Formula	Method	Magnetization M [Bohr magnetons per atom]
anti-K2NiF4-type Bi$_2$Ba$_4$O	DFT-r2SCAN	0.00